First-principles data

Formula  Space group  Method  Result
ordered Ca₂ZnGe₁.₂₅Si₀.₇₅O₇  P1  r²SCAN  electrons per atom (filled shells, Zn 3d) 9.9; band centre from the valence band top (filled shells, Zn 3d) -3.96 eV; electrons per atom (filled shells, Ge 4s) 0.5; band centre from the valence band top (filled shells, Ge 4s) -6.93 eV; electrons per atom (filled shells, Ge 4p) 1.0; band centre from the valence band top (filled shells, Ge 4p) -3.92 eV
B₂Li₃LuO₆  P2₁/c  r²SCAN  electrons per atom (filled shells, Lu 5d) 1.2; band centre from the valence band top (filled shells, Lu 5d) -3.33 eV; electrons per atom (filled shells, Lu 4f) 14; band centre from the valence band top (filled shells, Lu 4f) -1.66 eV; electrons per atom (filled shells, B 2p) 1.0; band centre from the valence band top (filled shells, B 2p) -4.36 eV
GaSb3Se6  Cmc21  r²SCAN+rVV10  electrons per atom (filled shells, Ga 4s) 1.0; band centre from the valence band top (filled shells, Ga 4s) -7.53 eV; electrons per atom (filled shells, Ga 4p) 1.7; electrons per atom (filled shells, Sb 5s) 1.9; band centre from the valence band top (filled shells, Sb 5s) -8.40 eV; electrons per atom (filled shells, Sb 5p) 2.5
Cs2RbRhCl6  Fm-3m  r²SCAN+rVV10  electrons per atom (filled shells, Cl 3p) 5.6; band centre from the valence band top (filled shells, Cl 3p) -2.21 eV
Ag₂Cl₈IrPb  P2/m  r²SCAN+rVV10  electrons per atom (filled shells, Ag 4d) 9.8; band centre from the Fermi level (filled shells, Ag 4d) -2.31 eV; electrons per atom (filled shells, Pb 6s) 2.0; band centre from the Fermi level (filled shells, Pb 6s) -6.81 eV; electrons per atom (filled shells, Pb 6p) 1.2; electrons per atom (filled shells, Ir 5d) 7.3
TiTaMoGa  P4mm  r²SCAN  electrons per atom (filled shells, Ga 4s) 1.1; band centre from the Fermi level (filled shells, Ga 4s) -7.16 eV; electrons per atom (filled shells, Ga 4p) 2.5; band centre from the Fermi level (filled shells, Ga 4p) -2.98 eV
AgSn2(PO4)3  R-3  r²SCAN  electrons per atom (filled shells, Ag 4d) 10; band centre from the valence band top (filled shells, Ag 4d) -0.98 eV; electrons per atom (filled shells, Sn 5s) 0.6; band centre from the valence band top (filled shells, Sn 5s) -9.29 eV; electrons per atom (filled shells, Sn 5p) 0.9; band centre from the valence band top (filled shells, Sn 5p) -6.69 eV
CaLa₆Zn₅  Cmmm  r²SCAN  electrons per atom (filled shells, La 5d) 2.7; band centre from the Fermi level (filled shells, La 5d) -1.36 eV; electrons per atom (filled shells, La 4f) 0.1; band centre from the Fermi level (filled shells, La 4f) -0.83 eV; electrons per atom (filled shells, Zn 3d) 9.9; band centre from the Fermi level (filled shells, Zn 3d) -7.06 eV
Au₃BiIn  P2₁/m  r²SCAN  electrons per atom (filled shells, Bi 6s) 1.9; band centre from the Fermi level (filled shells, Bi 6s) -10.94 eV; electrons per atom (filled shells, Bi 6p) 3.1; band centre from the Fermi level (filled shells, Bi 6p) -3.53 eV
AuGe₂Pd  P2₁/m  r²SCAN  electrons per atom (filled shells, Ge 4p) 2.6; band centre from the Fermi level (filled shells, Ge 4p) -3.94 eV
ordered Ta₀.₅Nb₀.₅PtGa  Pm  r²SCAN  electrons per atom (filled shells, Ta 5d) 3.8; band centre from the valence band top (filled shells, Ta 5d) -2.41 eV; electrons per atom (filled shells, Nb 4d) 4.1; band centre from the valence band top (filled shells, Nb 4d) -2.27 eV; electrons per atom (filled shells, Pt 5d) 8.7; band centre from the valence band top (filled shells, Pt 5d) -4.34 eV
CuRhSn₄  I4/mcm  r²SCAN  electrons per atom (filled shells, Rh 4d) 8.5; band centre from the Fermi level (filled shells, Rh 4d) -3.13 eV; electrons per atom (filled shells, Cu 3d) 9.8; band centre from the Fermi level (filled shells, Cu 3d) -3.24 eV; electrons per atom (filled shells, Sn 5s) 1.5; band centre from the Fermi level (filled shells, Sn 5s) -7.51 eV
As₄AuPd₃Sr₂  P-4m2  r²SCAN  electrons per atom (filled shells, As 4p) 3.9; band centre from the Fermi level (filled shells, As 4p) -3.51 eV
AlCrS₆Sc₂  R3  r²SCAN  electrons per atom (filled shells, Sc 3d) 1.6; electrons per atom (filled shells, Al 3p) 1.7; electrons per atom (filled shells, Cr 3d) 4.7; band centre from the valence band top (filled shells, Cr 3d) -2.12 eV; electrons per atom (filled shells, S 3p) 4.8; band centre from the valence band top (filled shells, S 3p) -2.47 eV
Ni₄RhW  C2/m  r²SCAN  electrons per atom (filled shells, W 5d) 5.0; band centre from the Fermi level (filled shells, W 5d) -3.61 eV; electrons per atom (filled shells, Ni 3d) 8.8; band centre from the Fermi level (filled shells, Ni 3d) -2.21 eV; electrons per atom (filled shells, Rh 4d) 8.3; band centre from the Fermi level (filled shells, Rh 4d) -3.50 eV
YAuS2  Pnma  r²SCAN  electrons per atom (filled shells, Y 4d) 1.7; electrons per atom (filled shells, Au 5d) 9.5; band centre from the valence band top (filled shells, Au 5d) -2.75 eV; electrons per atom (filled shells, S 3p) 4.8; band centre from the valence band top (filled shells, S 3p) -2.35 eV
AgFRaTe  P4/nmm  r²SCAN+rVV10  electrons per atom (filled shells, Ag 4d) 9.9; band centre from the valence band top (filled shells, Ag 4d) -3.95 eV; electrons per atom (filled shells, Te 5s) 1.8; band centre from the valence band top (filled shells, Te 5s) -10.85 eV; electrons per atom (filled shells, Te 5p) 5.1; band centre from the valence band top (filled shells, Te 5p) -2.22 eV
Na2TiO3  C2/c  r²SCAN  electrons per atom (filled shells, Ti 3d) 2.0; band centre from the valence band top (filled shells, Ti 3d) -2.32 eV; electrons per atom (filled shells, O 2p) 5.0; band centre from the valence band top (filled shells, O 2p) -1.53 eV
C18H14ClNO3  P21  r²SCAN+rVV10  electrons per atom (filled shells, C 2p) 2.7; band centre from the valence band top (filled shells, C 2p) -4.93 eV; electrons per atom (filled shells, H 1s) 0.7; band centre from the valence band top (filled shells, H 1s) -5.51 eV; electrons per atom (filled shells, O 2p) 4.5; band centre from the valence band top (filled shells, O 2p) -3.91 eV
Au₂GeSrZn  Imm2  r²SCAN  electrons per atom (filled shells, Ge 4p) 3.7; band centre from the Fermi level (filled shells, Ge 4p) -3.05 eV
CrGeSe3  P21/m  r²SCAN+rVV10  electrons per atom (filled shells, Cr 3d) 4.8; band centre from the valence band top (filled shells, Cr 3d) -2.37 eV; electrons per atom (filled shells, Ge 4s) 1.6; band centre from the valence band top (filled shells, Ge 4s) -8.00 eV; electrons per atom (filled shells, Ge 4p) 2.1; electrons per atom (filled shells, Se 4p) 4.4
B₄MnU  Pbam  r²SCAN  electrons per atom (filled shells, B 2p) 2.4; band centre from the Fermi level (filled shells, B 2p) -4.55 eV
AgBaIn₂  R-3m  r²SCAN  electrons per atom (filled shells, In 5p) 2.5; band centre from the Fermi level (filled shells, In 5p) -1.92 eV
As₂C₂Nb₃V  P3m1  r²SCAN  electrons per atom (filled shells, As 4s) 1.5; band centre from the Fermi level (filled shells, As 4s) -11.94 eV; electrons per atom (filled shells, As 4p) 3.6; band centre from the Fermi level (filled shells, As 4p) -4.06 eV